Simulation summary

- organosilicate glass (SiCOH) with CH2 as a quarter of its bridges (modelled as Si32C16O48H32), reaction Si-O + HBr → Si-Br + H-O of one molecule with one Si-O bond, at one 1.62 Å bond picked as typical, with the attacked Si bonded to 4 O, and the leaving O to 2 Si at an angle of 144° to the bond: PBE0-D3(BJ) on r2SCAN+rVV10 geometries (remark: not checked against measurements; the glass is a bond-switching model) energy of the unreacted molecule adjacent to the bond vs. the isolated molecule and guest-free glass 0.23 eV
- amorphous-phase In$_{2}$O$_{3}$, In atom (bonded to 6 O; to 5 O without the defect; 2.95 Å from the defect) at interstitial H (charge -1; as a hydroxyl; nearest metals In at 2.7 Å, In at 2.9 Å, In at 2.9 Å, In at 3.0 Å and In at 3.2 Å): DFT-r2SCAN (remark: not checked against measurements; a learned potential made the glass; the structure isn't a minimum in HSE06; it may ionize in a larger cell; metals trap two of the electrons, and in HSE06 such forms are almost never as stable as charge +1; includes a lasting rearrangement of the glass; without the cell's charged background, about 0.2 eV higher per unit of positive charge; with the core hole its sign may differ) initial-state In 1s core-level shift (CLS) from the mean In binding energy in the defect-free film -0.28 eV, initial-state In 1s core-level shift (CLS) from the same atom's binding energy in the pristine structure -0.05 eV
- step with initial state cyclo[C(CH$_{2}$CH$_{3}$)(O)CHCHCHCH]* and final state CH$_{3}$CH$_{2}$C(O)CHCHCHCH* on Mo (110): RPBE//rev-vdW-DF2 E$_{TS}$ − E$_{IS}$, with the adsorbed reactant as initial state 0.82 eV
- InGaZnO$_{4}$ (amorphous, quench rate = 3 K/ps), In atom (bonded to 5 O; 2.65 Å from the defect) at interstitial H (charge -1; as a hydroxyl; nearest metals Ga at 2.4 Å, In at 2.7 Å, Ga at 2.7 Å, In at 2.9 Å and Ga at 3.2 Å): LAK on r2SCAN geometries (remark: such values missed their lab check, which had only other elements; a learned potential made the glass; it may ionize in a larger cell; metals trap two of the electrons, and in HSE06 such forms are almost never as stable as charge +1) ¹¹⁵In C_Q 179 MHz
- bare AlN(10-10), surface Al atom (bonded to 3 N, and to F of the adsorbate; 0.1 Å below the adsorbate-free surface's top heavy atom) beside intact adsorbed SF6, coverage 1.08 per nm²: r2SCAN ΔSCF on r2SCAN+rVV10 geometries (remark: its lab check passed, but had no case like this; at best metastable, as a reacted form is lower) Al 2p3/2 chemical shift referenced to the substrate's own Al 2p3/2 line 0.90 eV, initial-state component of the Al 2p3/2 binding energy shift with respect to the substrate line 0.69 eV, final-state contribution to the Al 2p3/2 core-level shift relative to the substrate peak 0.21 eV
- polar o-HfO$_{2}$ with 6.25% of the cations replaced by La and 1.56% of the O sites left vacant as compensation, zero stress, one Hf$_{30}$La$_{2}$O$_{63}$ special quasirandom structure (SQS): DFT-r2SCAN (remark: not checked against measurements) a-axis lattice constant 5.281 Å, b-axis lattice constant 5.057 Å, c-axis length 5.106 Å
- surface reaction Nb(CH$_{3}$)$_{2}$_ads + H_ads → Nb(CH$_{3}$)_ads + CH$_{4}$_ads on Si-terminated NbSi$_{2}$(10-12): harmonic transition-state theory on rev-vdW-DF2 (remark: this method missed its lab check on barriers; a bond is so stretched that an adsorbate may be little more than its pieces; the surface itself rearranges; the saddle is only one stage's, and another may be higher; the path may not begin at the reactant's pose; DFT didn't follow the whole path) log₁₀(k$_{1}$/s⁻¹), forward step, per site with θ = 1 for each adsorbed reactant, T = 200 °C 4.2, log₁₀(k$_{1}$/s⁻¹), forward step, per site with θ = 1 for each adsorbed reactant, T = 300 °C 5.8, log₁₀(k$_{1}$/s⁻¹), forward step, per site with θ = 1 for each adsorbed reactant, T = 400 °C 6.9
- the aqueous cleavage of the Si-N bond of Si(NH2)2(OH)-NHSiH3 (a cluster model of silicon nitride) by NH2O⁻, 3 further explicit waters, etchant at 1 mol/L, associative path: r2SCAN-D4/SMD//B3LYP-D4 (remark: this method missed its lab check; ωB97M-V's Si-N barriers are far below those from measured etch rates) effective activation Gibbs energy at 25 °C (maximum rise above the lowest preceding minimum, reactants included) 58.3 kJ mol⁻¹, log10(k$_{Eyring}$/s⁻¹) per bond at 25 °C with 1 mol/L etchant 2.6
- N_O defect in a-In-Ga-O (In/Ga = 1/1), in place of an O atom that had two Ga neighbors at 1.84 and 1.85 Å and one In neighbor at 2.18 Å: HISS (remark: a learned potential made the glass; not checked against measurements, and a related check on crystals missed; a single hole may be bound too weakly; one site in one model) effective electron–electron correlation energy U 0.82 eV
- reaction of WCl$_{5}$ with SiHCl$_{3}$ to form W(SiCl$_{3}$)Cl$_{4}$ and HCl in the gas phase: transition-state theory with Eckart tunneling on PW6B95-D3(BJ)//ωB97X-D3(BJ) (ωB97X-V for some structures) (remark: not checked against measurements; strong spin-orbit coupling is left out) log10(k$_{∞}$/cm³ molecule⁻¹ s⁻¹) at 100 °C -31.7, log10(k$_{∞}$/cm³ molecule⁻¹ s⁻¹) at 200 °C -28.1, log10(k$_{∞}$/cm³ molecule⁻¹ s⁻¹) at 300 °C -25.7, log10(k$_{∞}$/cm³ molecule⁻¹ s⁻¹) at 400 °C -23.9
- C15 Cr$_{2}$Ta, structure optimized with r2SCAN: LAK + Boltzmann transport with a constant mean free path (remark: the same calculation in r2SCAN missed its lab check) low-field Hall coefficient R$_{0}$ at T = 295 K 0.777 ×10⁻¹⁰ m³/C
- amorphous phase of In-Ga-Zn-O with 1:3:2 cation stoichiometry, O atom (bonded to 2 Ga and 1 Zn; 2.76 Å from the defect) at interstitial H (charge -1; as H on metal; nearest metals Ga at 1.5 Å, Zn at 2.5 Å, In at 2.5 Å, Ga at 3.0 Å and Zn at 3.4 Å): HSE06 on r2SCAN geometries (remark: such values missed their lab check; a learned potential made the glass; usually not the lowest form at this charge) NQCC C_Q for ¹⁷O 5.91 MHz
- H-covered 2×2 GaN(0001) with adsorbed N adatoms, reaction GaCl3(g) + H* → GaCl2* + HCl(g) (exchange with a surface group; the molecule's Cl atom bonds to the surface group's H atom, and the rest of the molecule stays on the surface) at a surface N adatom, lateral cell area of 1.05 nm²: transition-state theory on r2SCAN+rVV10 (remark: not checked against measurements; the products lie above the transition state; the saddle may be that of another motion) log10(k/s⁻¹) from the adsorbed state at 700 °C -2.6, log10(k/s⁻¹) from the adsorbed state at 900 °C 0.3, log10(k/s⁻¹) from the adsorbed state at 1100 °C 2.3
- gaseous MnCl(CO)4⁻, doublet, anion of: tetracarbonylchloromanganese: ωB97X-D3(BJ) zero-point vibrational energy 0.942 eV
- polar orthorhombic HfO$_{2}$ in Pca2$_{1}$, interstitial Cu, most stable configuration on the diffusion path: DFT-HSE06 (remark: not checked against measurements) relaxation volume of the defect with charge +2, electron chemical potential at the VBM 11.8 Å³, trace of the relaxation volume tensor for q = +2, E$_{F}$ at the CBM 14.6 Å³
- isolated neutral N–Ga diatomic system, state: lowest found, energy reference: free atoms: scalar-relativistic CCSD(T) (remark: not checked against measurements) two-body interaction energy at 0.4 Å separation 861.3 eV, two-body interaction energy at 0.45 Å separation 603.3 eV, two-body interaction energy at 0.5 Å separation 431.0 eV, two-body interaction energy at 0.6 Å separation 233.7 eV, two-body interaction energy at 0.7 Å separation 135.3 eV, two-body interaction energy at 0.8 Å separation 81.55 eV